DFT results

Q: What does revPBE give for a (0001) slab of Ti (film thickness ~14 Å)?
A: The calculated bandgap is 0.00 eV.

Q: What does DFT-PBEsol give for the tungsten molybdenum nitride WMoN2 (P3m1, No. 156)?
A: The unit-cell parameter a is 2.905 Å, the c-axis lattice parameter is 6.322 Å, the mass per unit volume is 11.06 g/cm3, the mean nearest-neighbor separation is 1.981 Å and the smallest interatomic separation is 1.975 Å.

Task: estimate the HSE06@PBE result for GeSi2(11-20) surface (P-3m1, No. 164) (H-passivated thin film, t = 5.8 Å).
Answer: E_vac − E_CBM 3.05 eV

Q: What does PET-OMat-S+D3(BJ) (machine-learned potential) give for In4AsSb3 (Amm2, No. 38)?
A: The V/N is 33.4 Å3/atom.

Task: estimate the DFT-PBEsol result for Mg2Zn2SiGeS8 (C2/m).
Answer: calculated bandgap 0.00 eV

Task: estimate the DFT-PBEsol result for a (100)-oriented surface of tungsten molybdenum indium arsenide WMoIn2As2 (C2/m, No. 12) (4.7 Å thick film).
Answer: surface formation energy 0.87 J m⁻²

Q: What does PBE+D3(BJ) give for SiGeS2Se2 (P21/m, No. 11)?
A: The Voigt–Reuss–Hill shear modulus is 24.71 GPa, the Young's modulus (Voigt–Reuss–Hill average) is 61.72 GPa, the Γ-point frequency of the computational cell's topmost phonon branch is 451.2 cm^-1 and the Poisson's ratio νH in the Hill approximation is 0.249.

Q: What does DFT (LDA) give for a (10-10)-oriented surface of tin germanide SnGe (P63mc, No. 186) (H-passivated thin film, t = 7.4 Å)?
A: The E_vac − E_CBM is 3.85 eV.

Q: What does HSE06+D3(BJ) give for a (11-20)-oriented surface of barium silver arsenide BaAgAs (P63/mmc, No. 194) (6.8 Å thick film)?
A: The IP is 3.91 eV.

Task: estimate the RPBE result for an arsenic atom occupying a sulfur lattice site (AsS) (next to 3 Zr) in zirconium molybdenum sulfide ZrMoS4 (P-6m2, No. 187) (doped with 25% arsenic).
Answer: DOS near EF (about ±0.4 eV) 0.280 states/eV per atom

Task: estimate the DFT (LDA) result for a (001)-oriented surface of hafnium vanadium oxide HfVO4 (P21, No. 4) (14.9 Å thick film).
Answer: magnetization M 0.17 μB per atom

Q: What does DFT-r2SCAN give for a nitrogen atom occupying an oxygen lattice site (NO) (6-fold site) in NaRbH2O2 (Pm, No. 6) (substituted fraction x = 1/12) (remark: doubtful: it includes the strain energy of another functional's geometry)?
A: The substitution energy E_sub is 4.71 eV.